Si(100)-(2×1), with one H on each dimer atom, etch step (*Si)2(*SiH)SiF + HF(g) + HF(g) → (*Si)2SiF2 + *SiH2 + HF(g) (HF breaking the Si-Si dimer bond, with a second HF as the proton's relay), 1.18 nm² cell by ωB97M-V//r2SCAN+rVV10 (remark: r2SCAN+rVV10 missed its lab check on barriers) -> activation energy from the adsorbed state 1.64 eV, ΔETS (relative to the separated reactants) 0.97 eV
H at an interstitial site in a-InGaZnO₄, charge -1, as a hydroxyl whose O is bonded to Ga at 1.90 Å, In at 2.32 Å, with the next O 1.9 Å from H by r2SCAN (remark: a learned potential made the glass; this method's wavenumbers just missed their lab check) -> O-H stretching vibration wavenumber without anharmonic correction 3390 cm^-1, O-H bond length 0.982 Å, H Bader charge 0.60 e
lanthanum disilicide in I4₁/amd, #141, La vacancy defect (VLa) by r2SCAN (remark: this method missed its lab check on diffusion in compounds) -> E_f,eff (300 °C, stoichiometric composition) 0.75 eV
OH-terminated amorphous HfO₂ (6.7 OH nm⁻²), reaction O-[C6H15Si]* + HfCp(NMe2)3 → O-Hf(C5H5)(NMe2)2* + [C6H15Si]NMe2 (HfCp(NMe2)3 = (cyclopentadienyl)tris(dimethylamido)hafnium) at a full inhibitor layer of butyl(dimethylamino)dimethylsilane (bound by SiMe2(nBu)(NMe2) + H* → SiC6H15* + C2H7N; 2.5 per nm²), 1.19 nm² cell, gas at 10 Pa by transition-state theory on rev-vdW-DF2//r2SCAN+rVV10 (remark: not checked against measurements; from a constrained structure, not a true saddle; one patch of a glass that a learned potential made; with estimated vibrations) -> Arrhenius activation energy of the surface reaction starting from the adsorbed state at 250 °C 4.48 eV, log10 of the rate constant from the adsorbed state in s⁻¹ at 250 °C -35.0, log10 of the fraction of impinging molecules that react at 250 °C -48.5
α-cristobalite SiO₂(101) surface with a single-silanol density of 4.9 nm⁻², reaction O-Ru(C5H5)(CO)2* + H2O → O-Ru(OH)(CO)2* + CpH (co-reactant's ligand exchange; following O-H* + RuCpEt(CO)2 → O-Ru(C5H5)(CO)2* + C2H6; the grafted Ru is bonded to one O of the surface), 1.63 nm² cell by r2SCAN+rVV10 -> R(H-C) in the transition-state geometry, new bond 1.29 Å, R(Ru-O) in the transition-state geometry, new bond 2.07 Å, R(O-H) in the transition-state geometry, bond broken 1.32 Å, length of the shortest of 5 scissile Ru–C bonds in the TS geometry 2.27 Å, length of the longest of 5 scissile Ru–C bonds in the TS geometry 3.18 Å, lower bound on ν‡ (imaginary mode, absolute value) 986 cm^-1
dissociative ionization of gaseous ClCO into CO + Cl⁺ + 2 e⁻ by electron impact by r2SCAN-D4//ωB97X-D3(BJ) (remark: not checked against measurements) -> thermochemical reaction threshold ΔE(0 K) 13.81 eV
the reaction CCHCHCHC* → CHCHCHC* + C* on Rh(111) precovered with 4.0 N per nm², 1.01 nm² cell by harmonic transition-state theory on optB88-vdW//rev-vdW-DF2 (remark: the same calculation in rev-vdW-DF2 missed its lab check on clean surfaces' barriers; the layer rearranges into a higher form than its reference, and a lower one may exist) -> log₁₀(k_−1/s⁻¹), reverse step, per site with θ = 1 for each reacting adsorbate, T = 300 °C 6.8
bare Cu2O(111), ligand transfer O* + SOCl2 → O-SOCl* + Cl*, which hands Cl to a top Cu atom (originally bonded to 1 O), 1.24 nm² cell by r2SCAN+rVV10 -> new Cl–Cu bond length in the product 2.10 Å, new S–O bond length in the product 1.48 Å
H-elimination step cyclo[CH₂CH₂CH₂CH₂CHCH]* → cyclo[CH₂CH₂CH₂CHCHCH]* + H* on an Mo(321) slab by harmonic transition-state theory on RPBE//rev-vdW-DF2 -> lg(k_fwd/s⁻¹) at 200 °C 11.2, lg(k_fwd/s⁻¹) at 300 °C 11.6, lg(k_fwd/s⁻¹) at 400 °C 11.9, log₁₀(k_−1/s⁻¹), reverse step, per site with θ = 1 for each reacting adsorbate, T = 300 °C 4.3, log10 of the reaction probability per incident gas molecule at 300 °C -0.3
gas-phase silylation Ru(C2H5)Cp(CO)2 + SiHCl3 → Ru(SiCl3)Cp(CO)2 + C2H6 by ωB97M-V//ωB97X-D3(BJ) -> Eckart tunneling coefficient of the highest-lying transition state at 100 °C 1, Eckart tunneling coefficient of the highest-lying transition state at 200 °C 1, Eckart tunneling coefficient of the highest-lying transition state at 300 °C 1, Eckart tunneling coefficient of the highest-lying transition state at 400 °C 1
bare TiN(100) slab, reaction Ru(tmm)(CO)3 → Ru(tmm)(CO)2* + CO* (Ru(tmm)(CO)3 = tricarbonyl(trimethylenemethane)ruthenium) at a full inhibitor layer of aniline (bound by aniline → C6H6N* + ½ H2; 4.5 per nm²), less one molecule per cell,, 1.78 nm² cell, gas at 10 Pa by transition-state theory on r2SCAN+rVV10 (remark: not checked against measurements; from a constrained structure, not a true saddle; the product can fall back, so it assumes a further step that takes 1 s; with estimated vibrations) -> log10 of net reaction events per site per second at 150 °C, disregarding competing reactions -14.8, log10 of net reaction events per site per second at 250 °C, disregarding competing reactions -14.6, log10 of net reaction events per site per second at 350 °C, disregarding competing reactions -14.4
[Zn(C₃H₂O₄)(OH)(H₂O)₃]⁻(aq), distorted trigonal bipyramidal, singlet, ligand bound by 1 carboxyl O; ligand, in any protonation state: malonate by ωB97M-V/SMD//B3LYP-D4 with no outer waters -> Wiberg bond index between Zn and the carboxyl O of the ligand 0.14, Zn–OH Wiberg bond index 0.26, Zn–Ow Wiberg bond index (min) 0.08, largest Zn–water Wiberg bond order 0.12